Computed values

We ran r²SCAN on GaAl2 (Immm) and found that its electronic DOS in a window of about ±0.2 eV centered on the Fermi energy is 0.369 states/eV per atom.
We ran LDA on a Sc2PtZn(110) slab (Fm-3m) (9.3 Å thin film) and found that its electronic DOS in a window of about ±0.2 eV centered on the Fermi energy is 0.784 states/eV per atom.
When Fe0.5Ni0.5 (alloy, Fm-3m) is measured, the ordered moment is 2.54 μB (single crystal, for Fe, 300 K, disordered, neutron scattering). When L10 NiFe (P4/mmm) is calculated with PBE, the electronic DOS in a window of about ±0.2 eV centered on the Fermi energy is 0.613 states/eV per atom, the average Fermi velocity is 4.588 10⁵ m/s, the degree of spin polarisation around E_F is -32.35 % and the maximum spin magnetic moment on a single atom is 2.589 Bohr magnetons.
We ran PBEsol on a FePdNi(010) slab (Imm2) (3.5 Å thin film) and found that its electronic DOS in a window of about ±0.2 eV centered on the Fermi energy is 1.321 states/eV per atom, its degree of spin polarisation around E_F is -76.25 % and its maximum spin magnetic moment on a single atom is 3.034 Bohr magnetons.
When a fluorite-type CoSi2(110) slab (Fm-3m) (9.4 Å thin film) is calculated with PBEsol, the electronic DOS in a window of about ±0.2 eV centered on the Fermi energy is 0.532 states/eV per atom.
When a Ca3Hg2(100) slab (P4/mbm) (12.6 Å thin film) is calculated with PBEsol, the electronic DOS in a window of about ±0.2 eV centered on the Fermi energy is 0.740 states/eV per atom.
When ordered PdGe0.5Si0.5 (Pmc2_1) is calculated with PBEsol, the electronic DOS in a window of about ±0.2 eV centered on the Fermi energy is 0.282 states/eV per atom.
We ran PBE+D3(BJ) on a nanosheet of MoReSe4 (Pmma) (1-layer slab) and found that its electronic DOS in a window of about ±0.2 eV centered on the Fermi energy is 0.429 states/eV per atom.
When the (111) surface of L12 ScIn3 (Pm-3m) (7.7 Å film) is calculated with LDA (remark: doubtful), the electronic DOS in a window of about ±0.2 eV centered on the Fermi energy is 0.684 states/eV per atom.
We ran PBE on the (010) surface of Ta3Ti (Cmmm) (4.7 Å film) and found that its electronic DOS in a window of about ±0.2 eV centered on the Fermi energy is 1.831 states/eV per atom.
We ran PBE on the (0001) surface of Li2AgP (P63/mmc) (15.3 Å film) and found that its electronic DOS in a window of about ±0.2 eV centered on the Fermi energy is 0.070 states/eV per atom.
We ran PBEsol on an Al(001) slab (16.1 Å thin film) (remark: doubtful) and found that its electronic DOS in a window of about ±0.2 eV centered on the Fermi energy is 0.483 states/eV per atom.
When B2NAs (C2/m) is calculated with r²SCAN, the electronic DOS in a window of about ±0.2 eV centered on the Fermi energy is 0.116 states/eV per atom.
When Pt2Ni (P-3m1) is calculated with LDA, the electronic DOS in a window of about ±0.2 eV centered on the Fermi energy is 1.722 states/eV per atom, the average Fermi velocity is 3.223 10⁵ m/s, the degree of spin polarisation around E_F is -37.29 % and the maximum spin magnetic moment on a single atom is 0.734 Bohr magnetons.
When a (110)-oriented film of Ni (t ≈ 7 Å, outermost Ni atoms replaced with Cu) is calculated with PBEsol, the electronic DOS in a window of about ±0.2 eV centered on the Fermi energy is 1.219 states/eV per atom, the degree of spin polarisation around E_F is -74.19 % and the maximum spin magnetic moment on a single atom is 0.625 Bohr magnetons.
When a 4H-Ag(0001) slab (P6_3/mmc) (4.7 Å thin film) is calculated with SCC-DFTB (tight binding), the electronic DOS in a window of about ±0.2 eV centered on the Fermi energy is 0.349 states/eV per atom.
We ran WC+SOC on an Au(001) slab (I4/mmm) (10.1 Å thin film) (remark: doubtful) and found that its electronic DOS in a window of about ±0.2 eV centered on the Fermi energy is 0.278 states/eV per atom.
We ran PBEsol on a Ti3NbN4(110) slab (P4/mmm) (10.8 Å thin film) and found that its electronic DOS in a window of about ±0.2 eV centered on the Fermi energy is 0.418 states/eV per atom.
When NiAs-type SnCu (P63/mmc) is calculated with rev-vdW-DF2, the electronic DOS in a window of about ±0.2 eV centered on the Fermi energy is 0.331 states/eV per atom and the average Fermi velocity is 11.12 10⁵ m/s.
We ran r2SCAN+rVV10 on an ordered NiSi0.5Ge0.5(110) slab (Pmc2_1) (8.7 Å thin film) and found that its electronic DOS in a window of about ±0.2 eV centered on the Fermi energy is 0.336 states/eV per atom.
When a PdCuSn2(010) slab (Pnnm) (7.0 Å thin film) is calculated with PBE (remark: doubtful), the electronic DOS in a window of about ±0.2 eV centered on the Fermi energy is 0.444 states/eV per atom.
When TiPtCuAl3 (Amm2) is calculated with PBE, the electronic DOS in a window of about ±0.2 eV centered on the Fermi energy is 0.466 states/eV per atom.
When a (100)-oriented film of Pd2PtCo3O6 (thickness: approx. 13 Å, indexing: ordered cell) is calculated with PBE+U, the electronic DOS in a window of about ±0.2 eV centered on the Fermi energy is 0.349 states/eV per atom.
We ran PBEsol on B2 CuZn and found that its electronic DOS in a window of about ±0.2 eV centered on the Fermi energy is 0.254 states/eV per atom and its average Fermi velocity is 12.75 10⁵ m/s.